monoclinic Ti3B (P21/m); DFT-r2SCAN; ΔHf -0.43 eV atom⁻¹
triclinic HoCdMnScO6 (P-1); r2SCAN+U; ΔHf -2.83 eV atom⁻¹
monoclinic MnRh3Sb4 (Pm); r2SCAN+rVV10; ΔHf -0.43 eV atom⁻¹
trigonal MgNiGe3As4 (P3m1); r2SCAN+rVV10; ΔHf -0.13 eV atom⁻¹
ScRh3Ge (P4/nmm); DFT-r2SCAN; ΔHf -0.57 eV atom⁻¹
rhombohedral BiScTe3 (R-3m); r2SCAN+rVV10; ΔHf -0.82 eV atom⁻¹
monoclinic SrCeBiAuO6 (P2/m); DFT-r2SCAN; ΔHf -2.12 eV atom⁻¹
monoclinic HfFe3Ag2As4 (Pm); r2SCAN+rVV10; ΔHf -0.25 eV atom⁻¹
NiPd2F6 (Pnnm); r2SCAN+U; ΔHf -1.70 eV atom⁻¹
SrRu2O6 (P-31m); DFT-HSE06; ΔHf -1.50 eV atom⁻¹
monoclinic YMg3AsP2 (P21/m); r2SCAN+rVV10; ΔHf -1.05 eV atom⁻¹
monoclinic Zr3O7 (Pc); r2SCAN+rVV10; ΔHf -3.37 eV atom⁻¹
orthorhombic K2CuMn2(SH)S3 (Aem2); DFT-r2SCAN; ΔHf -0.98 eV atom⁻¹
hexagonal TiRu3B2 (P63/mcm); DFT-r2SCAN; ΔHf -0.34 eV atom⁻¹
monoclinic BaAl2Ge (Pm); DFT-r2SCAN; ΔHf -0.41 eV atom⁻¹
Ca2TiSe4 (P1); DFT-r2SCAN; ΔHf -1.80 eV atom⁻¹
Rb2ThIrO6 (Fm-3m); DFT-HSE06; ΔHf -1.89 eV atom⁻¹
cubic InTi2Se4 (Fd-3m); DFT-r2SCAN; ΔHf -1.09 eV atom⁻¹
Ti3MoN5 (Cmc21); DFT-r2SCAN; ΔHf -1.47 eV atom⁻¹
monoclinic SO (P21); r2SCAN+rVV10; ΔHf -0.79 eV atom⁻¹
cubic FeNbTe (F-43m); DFT-r2SCAN; ΔHf 0.09 eV atom⁻¹
monoclinic Ga3S4 (Cc); r2SCAN+rVV10; ΔHf -0.79 eV atom⁻¹
orthorhombic MgNb2RuSe6 (Pmn21); r2SCAN+rVV10; ΔHf -0.93 eV atom⁻¹
MnAlZrO5 (Cmc21); r2SCAN+U; ΔHf -3.04 eV atom⁻¹
monoclinic LaCu3Sb2 (P21/m); r2SCAN+rVV10; ΔHf -0.50 eV atom⁻¹
triclinic Ag2Zn2O5 (P1); DFT-r2SCAN; ΔHf -0.76 eV atom⁻¹
triclinic TmWO3(PO4) (P-1); r2SCAN+rVV10; ΔHf -2.90 eV atom⁻¹
monoclinic Ag4Fe2InAlO8 (C2/m); DFT-r2SCAN; ΔHf -1.38 eV atom⁻¹
monoclinic Lu2VO5 (P21/m); r2SCAN+U; ΔHf -3.44 eV atom⁻¹
tetragonal AlSi (I4/mmm); DFT-r2SCAN; ΔHf 0.31 eV atom⁻¹
monoclinic YCF7 (P21); r2SCAN+rVV10; ΔHf -3.12 eV atom⁻¹
cubic TiMo2Ga (Fm-3m); DFT-r2SCAN; ΔHf 0.08 eV atom⁻¹